Computed values

Calculations on the (100) surface plane of Ag2SnS2Te in Cmc2_1, orthorhombic (12.3-Å-thick slab) with HSE06 yield a surface energy γ of 0.1 J m⁻².